First-principles data

formula & system & functional & remark & result \\
\hline
CHCCHC* → 2 CHC* on O-precovered Ru(0001) (3.9 O/nm²) & surface cell area 1.02 nm² & rev-vdW-DF2 & the layer rearranges into a higher form than its reference, and a lower one may exist & C–C distance at the transition state (breaking bond) 1.98 angstrom; transition-state imaginary-mode wavenumber with immobile slab atoms, sign dropped 365 cm⁻¹; net adsorbate charge at the transition state from Bader analysis -1.18 e; ZPE difference between transition state and initial state -0.12 eV \\
breakup of surface-bound CCHC into adsorbed CHC and a C adatom on the (111) face of rhodium already carrying 13.9 oxygen atoms per square nanometer & surface cell area 1.01 nm² & rev-vdW-DF2 & the saddle has no imaginary mode on a rigid slab; the surface itself rearranges; the layer rearranges into a higher form than its reference, and a lower one may exist; the barrier may be too low, as DFT didn't follow the whole path & C–C distance at the transition state (breaking bond) 2.95 angstrom; net adsorbate charge at the transition state from Bader analysis -0.38 e; ZPE difference between transition state and initial state -0.06 eV \\
CH3NCC(CH2)O(ads) → CH3NC(ads) + CH2CO(ads) on δ-Ni2Si(100) with Ni termination, axes b < a < c & - & rev-vdW-DF2 & - & C–C distance at the transition state (breaking bond) 2.10 angstrom; transition-state imaginary-mode wavenumber with immobile slab atoms, sign dropped 241 cm⁻¹; net adsorbate charge at the transition state from Bader analysis -0.47 e; ZPE difference between transition state and initial state -0.09 eV \\
the reaction CHC* → CH* + C* on Ni/Si-terminated NiSi(111) & - & rev-vdW-DF2 & the saddle has no imaginary mode on a rigid slab; the surface itself rearranges; the barrier may be too low, as DFT didn't follow the whole path & C–C distance at the transition state (breaking bond) 2.25 angstrom; net adsorbate charge at the transition state from Bader analysis -3.00 e; ZPE difference between transition state and initial state -0.06 eV \\
C$_2$H$_5$* dissociation into CH$_3$* and CH$_2$* on the Al/Rh-terminated RhAl(110) surface & - & rev-vdW-DF2 & - & C–C distance at the transition state (breaking bond) 2.04 angstrom; transition-state imaginary-mode wavenumber with immobile slab atoms, sign dropped 487 cm⁻¹; net adsorbate charge at the transition state from Bader analysis -0.53 e; ZPE difference between transition state and initial state -0.09 eV \\
surface step CH$_2$CCH(ads) → CH$_2$C(ads) + CH(ads) on CsCl-structured RuSi(110) with mixed Ru/Si termination & - & rev-vdW-DF2 & - & C–C distance at the transition state (breaking bond) 1.91 angstrom; transition-state imaginary-mode wavenumber with immobile slab atoms, sign dropped 494 cm⁻¹; net adsorbate charge at the transition state from Bader analysis -1.83 e; ZPE difference between transition state and initial state -0.06 eV \\
CC(O)CHCO(a) → OCCHCO(a) + C(a) on the cobalt (0001) surface & - & rev-vdW-DF2 & - & C–C distance at the transition state (breaking bond) 1.92 angstrom; transition-state imaginary-mode wavenumber with immobile slab atoms, sign dropped 438 cm⁻¹; net adsorbate charge at the transition state from Bader analysis -1.62 e; ZPE difference between transition state and initial state -0.07 eV \\
dissociation step *CH$_3$C(CH$_2$)(CH$_3$)N → *CH$_3$C(CH$_3$)N + *CH$_2$ on the (110) facet of W & - & rev-vdW-DF2 & - & C–C distance at the transition state (breaking bond) 2.09 angstrom; transition-state imaginary-mode wavenumber with immobile slab atoms, sign dropped 380 cm⁻¹; net adsorbate charge at the transition state from Bader analysis -1.47 e; ZPE difference between transition state and initial state -0.10 eV \\